crystal  case  method  remark  result
Cr at the [1-210](10-11) STGB in hcp Ru (tilt axis [1-210], boundary plane (10-11))  areal solute density 1/0.66 nm⁻²  DFT (PBEsol)  the same calculation in r2SCAN missed its lab check  segregation energy at the most stable site, relative to a substitutional site in bulk Ru (negative = favorable segregation) -0.30 eV
interfacial Fe in the Ru(0001)/β-Si<sub>3</sub>N<sub>4</sub>(0001) coincidence-lattice supercell  substituting for Ru 1.1 Å from the interface plane, one solute atom per 1.58 nm², matched at 25:3 surface cells, rotated by 30°, Si<sub>3</sub>N<sub>4</sub> strained by 2.6% and 2.6%  DFT (r2SCAN)  not checked against measurements; an idealized interface, with no sites tried inside the Si3N4  segregation energy relative to a substitutional site in bulk Ru (negative = favorable segregation) -0.35 eV